Simulation summary

Calculations on Li6Cd2ZnSi3Se12 (space group Pmn2_1) with r2SCAN+rVV10 yield a shear modulus of 16 GPa and a Young's modulus of 42 GPa.